{"formula": "VReSe4", "sg": "P-6m2", "xc": "rev-vdW-DF2", "density [g/cm³]": 7.714, "average nearest-neighbor distance ⟨d_NN⟩ [Å]": 2.508, "lattice constant a [Å]": 3.337, "cell parameter along the c axis [Å]": 12.35, "⟨d_NN⟩ (V site, 6-fold coordination) [Å]": 2.489}
{"formula": "PtPd2CoSi4", "sg": "Pm", "xc": "PBEsol", "density [g/cm³]": 8.705, "average nearest-neighbor distance ⟨d_NN⟩ [Å]": 2.353, "lattice constant a [Å]": 5.443, "b-axis lattice constant [Å]": 3.422, "cell parameter along the c axis [Å]": 5.931, "cell angle beta (conventional cell) [°]": 90.47}